Simulation summary

tetragonal P4mm PbZr₀.₅Ti₀.₅O₃(001) ferroelectric capacitor with Rh(001) electrodes under short-circuit boundary conditions, 16 cation planes thick, ending in (Zr,Ti)O2 below and PbO above, ordered alloy, fcc Rh strained to fit the film, single domain, polarized toward the top interface, planes counted from the interface that the polarization points away from / r2SCAN+rVV10 (remark: not checked against measurements; the electrode is strained by up to 6.0%) / Fermi-level density of states of cation layer 13: 0.00066 per eV per cation / Fermi-level density of states of cation layer 14: 0.0031 per eV per cation / Fermi-level density of states of cation layer 15: 0.025 per eV per cation / Fermi-level density of states of cation layer 16: 0.15 per eV per cation
polar Pca2₁ HfO₂ with cation-site fractions of 9.38% La and 9.38% V, at zero stress, one Hf₂₆La₃V₃O₆₄ SQS realization, spatially uniform switching, roles of polar and spacer layers exchanged / r2SCAN+rVV10 (remark: the polar phase is strongly distorted) / mean displacement of the anion sublattice relative to the cation sublattice: 0.449 Å / effective charge per anion over the polarization reversal path: -1.94 e
amorphous mixed oxide of indium, gallium and zinc in the atomic proportions 2:1:1, O atom (bonded to 2 In, 1 Ga and 1 Zn; to 3 In without the defect; 3.93 Å from the defect) at an O vacancy (charge 0; the missing O was bonded to 3 In and 1 Zn; nearest metals In at 1.8 Å, Zn at 2.1 Å, In at 2.3 Å, In at 2.3 Å and Ga at 3.3 Å) / HSE06 on r2SCAN geometries (remark: such values missed their lab check; a learned potential made the glass) / C_Q(¹⁷O): 2.76 MHz
clean (100) facet of TiN, ordered monolayer of the amine C4H11N (R-NH2 → RNH2*, R = butyl), 4.48 molecules/nm², 2 per cell / r2SCAN+rVV10 on rev-vdW-DF2 geometries (remark: not checked against measurements) / energy change per molecule on reaction of the gas with the uncoated surface (negative if energy is released): -1.19 eV / work function Φ of the uncoated substrate: 2.79 eV
lone Ta ad-atom on Pt(100) / RPBE (remark: the same calculation in r2SCAN+rVV10 missed its lab check on barriers; the adatom is metastable, as it's lower once it enters or rearranges the surface) / minimum activation energy for surface diffusion by hopping: 2.017 eV / adatom–substrate atom exchange barrier: 0.046 eV
B₄C in #8, substitutional chlorine impurity at the carbon site (Cl(C)), Wyckoff 2a site, 4-fold coordinated by B, mean neighbour distance 1.56 Å / r²SCAN (remark: this charge state isn't settled) / Bader charge of the Cl atom in charge state +3: -0.78 e
amorphous In-Ga-Zn oxide (In:Ga:Zn = 2:1:3), O atom (bonded to 2 In and 1 Ga; 3.80 Å from the defect) at interstitial H (charge -1; as a hydroxyl; nearest metals Zn at 2.4 Å, Ga at 2.5 Å, Ga at 2.5 Å, Ga at 2.6 Å and Zn at 3.3 Å) / r²SCAN (remark: such values missed their lab check; a learned potential made the glass; metals trap two of the electrons, and in HSE06 such forms are almost never as stable as charge +1; includes a lasting rearrangement of the glass) / C_Q(¹⁷O): 5.10 MHz / asymmetry ηQ of the quadrupole coupling tensor: 0.30
ZrO₂:Zn (Pca2₁, 3.12% cation-site substitution, 1.56% of O sites vacant for charge balance), (001) epitaxial film, +2% biaxial strain, alloy modeled by one Zr₃₁ZnO₆₃ SQS, polarization reversal of 32 formula units along the lowest path found without constraints / r2SCAN+rVV10 (remark: not checked against measurements; the path passes a structure below both polar states) / ΔEsw (switching barrier): 12.9 meV per formula unit
Al-Sc compound Al₂Sc in #227, nitrogen–vacancy complex (Nᵢ–V(Al)) / PBEsol (remark: not checked against measurements) / formation energy above that of the most favorable N site, at the Al-rich extreme where the formation energy of a native defect falls to zero: 1.65 eV / formation energy above that of the most favorable N site, at the Sc-rich extreme where the formation energy of a native defect falls to zero: 0.69 eV / formation energy above that of the most favorable N site, for chemical potentials at the middle of their allowed range: 1.17 eV
HfO₂:Sc (Pca2₁, 6.25% cation-site substitution, 1.56% of O sites vacant for charge balance), +1% biaxially strained (001) film, disorder represented by a single Hf₃₀Sc₂O₆₃ SQS, concerted polarization flip along the tetragonal pathway / PBEsol (remark: not checked against measurements; the tetragonal structure is distorted) / ΔEsw (switching barrier): 63.5 meV per formula unit / end-point energy difference of the switching path (final minus initial) at fixed dopant arrangement: 5.4 meV per formula unit / ferroelectric polarization Ps along c, half of the total reversal 2P_s: 47.7 μC/cm²
α-Ga₂O₃ (R-3c) with a 6.25% Zr fraction on the Ga sublattice (2.6×10²¹ cm⁻³), neutral dopants in a periodic supercell, undoped r2SCAN lattice parameters, without SOC / r²SCAN (remark: not checked against measurements) / EF relative to the CB edge (undoped host, rigid bands, equal number of added electrons): 1.804 eV / g(EF) of the undoped host in the rigid-band model at equal electron concentration: 3e+21 per eV per cm³
aqueous hydrolysis of the Si-O bond of SiF₂-O in the ring SiF₂O(SiH₂O) (a cluster model of strained SiO₂), assisted by H₃PO₄, 3 added explicit waters, c(etchant) = 1 mol/L, along the associative path / PBE0-D3(BJ)/SMD//B3LYP-D4 (remark: this method missed its lab check; in ωB97M-V/SMD it lies below a neighboring minimum, so is no barrier from that side) / Gibbs free energy of TS2 (Si–O bond cleavage with 2 H transfers) relative to the separated reactants at 25 °C: -36.8 kJ/mol
Mo(CO)₆/Si₂H₆ thermal ALD of MoSi₂ on Mo/Si-terminated tetragonal MoSi₂(110), doses: 10 Pa for 2 s then 100 Pa for 10 s, with 5 s purges / a mean-field microkinetic model on rev-vdW-DF2 (worse than guessing on published processes) (remark: this model missed its lab check; growth from the precursor alone may be false; the model has no sink for the precursor's carbon, so any that stays limits growth; unlimited, CVD-like growth from an endless supply of gas, with solid C favoured; not yet steady) / net per-cycle Mo growth at 300 °C: 3.8 atoms/nm² / net per-cycle Si growth at 300 °C: 7.5 atoms/nm²
interstitial Mg in amorphous Ta₃₆Si₁₄N₅₀, optimized from starting points in the largest free-volume pockets, avg. over sites / r²SCAN (remark: this method missed its lab check; a learned potential made the glass; some hops end in hardly any well; the glass settled further at some sites; an estimate, as the glass settled further at some sites; single hops understate the barrier to diffusion) / solution energy at the easiest hop's saddle against bulk Mg: 1.51 eV
β-Ga₂O₃, lithium–vacancy complex (Li(Ga)–V(O)), charge +1, spin 1/2, on the Ga site with 4 O at a mean 1.84 Å and the O site with 3 Ga at a mean 1.91 Å, about C1 symmetry, nucleus: Ga with 4 O at 1.83 to 1.86 Å, 3.32 Å from the atom with the most spin / DD-PBE0 on HSE06 geometries / e²qQ/h for ⁶⁹Ga: 16.7 MHz / Voronoi spin population of the atom: -0.002 electrons
(101̄0) surface of AlN with one NH₂ group on each outermost aluminum atom and one hydrogen atom on each outermost nitrogen atom, reaction NH2* + H2O2 → OOH* + NH3 (surface group's replacement), 0.93 nm² supercell / HSE06-D3(BJ)//r2SCAN+rVV10 (remark: not checked against measurements) / E_ads before reaction (negative = bound): -0.76 eV / E_rxn at the preferred site among those considered (non-interacting reactants to non-interacting products): -0.87 eV
additional H atom in a-W₄N, mean of per-cell values, equilibrium occupation probability of 0.5 for the minimum-energy site, ideal gaseous H₂ / r²SCAN (remark: not checked against measurements; a learned potential made the glass) / log₁₀(p/bar) of the gas at 25 °C: -0.1 / log₁₀(p/bar) of the gas at 100 °C: 1.2 / log₁₀(p/bar) of the gas at 400 °C: 3.8
amorphous In-Zn oxide (In:Zn = 1:2), O atom (bonded to 1 In and 3 Zn; 2.71 Å from the defect) at interstitial H (charge +1; as a hydroxyl; nearest metals Zn at 2.5 Å, In at 2.6 Å, Zn at 2.6 Å, Zn at 2.6 Å and In at 3.0 Å) / LAK on r2SCAN geometries (remark: such values missed their lab check; a learned potential made the glass; includes a lasting rearrangement of the glass) / C_Q(¹⁷O): 2.98 MHz
an α-In2Se3-type monolayer of Ga2Se2Te (Se-Ga-Se-Ga-Te from the bottom), relaxed from a polar start, fourfold metal below and sixfold above / HSE06 on r2SCAN+rVV10 geometries (remark: not checked against measurements; another form is lower than the polar one) / VBM at Γ relative to the vacuum level above: -5.405 eV / E_CBM at Γ w.r.t. the vacuum above the top surface: -4.804 eV
vapor-phase ligand metathesis of TiH₃I with BH₃ giving TiH₄ and BH₂I / PBE0-D3(BJ)//ωB97X-D3(BJ) (remark: not checked against measurements) / ΔrH(298 K): 121.1 kJ/mol
Ir-Al compound IrAl in #221, vacancy-assisted tantalum migration, substitutional on the Al site, paired with V_Al / PBEsol on r2SCAN geometries (remark: not checked against measurements; may not be converged with the cell's size) / impurity–vacancy binding energy (positive if attractive): 0.33 eV
ferroelectric Pca2_1 Hf₀.₅Zr₀.₅O₂(001) film sandwiched between W(110) electrodes under short-circuit conditions, 8 cation planes thick, ordered alloy, bcc W strained to fit the film, abrupt single-domain model, polarization counted from cubic fluorite, with Ti in place of the metal of the electrode's first plane at its top interface, polarized toward the top interface, at the interface that the polarization points away from / r2SCAN+rVV10 (remark: not checked against measurements) / areal number density of film Hf to electrode W contacts: 15.1 per nm² / min. contact length (film Hf to electrode W): 2.92 Å / mean separation of film Hf and electrode W atoms in contact across the interface: 3.48 Å
θ-Al₂O₃, silicon–vacancy complex (Si(Al)–V(O)), defect charge -1, O site with CN = 3, C1 point symmetry / HSE06 at r2SCAN's lattice / interatomic distance d_Si–O from the defect Si, averaged over 2 adjacent O atoms: 1.733 Å
β-Si3N4(0001) with 6.0 NH2 and 6.0 NH per nm², reaction N-Zr(C5H5)(NMe2)2* + NH3 + NH3 → N-Zr(C5H5)(NH2)(NMe2)* + HNMe2 + NH3 (co-reactant's ligand exchange; following N-H* + ZrCp(NMe2)3 → N-Zr(C5H5)(NMe2)2* + HNMe2; the grafted Zr is bonded to one NH of the surface), 1.50 nm² cell / r2SCAN+rVV10 / post-reaction HOMO level of the slab relative to E_vac (any gaseous by-product removed): -4.44 eV / vacuum-aligned lowest empty level of the slab after reaction and purge of any gaseous product: -0.97 eV / net change over the step in the simulation cell's out-of-plane dipole (positive outwards, initial surface to final surface, any gas-phase product removed): -0.08 e Å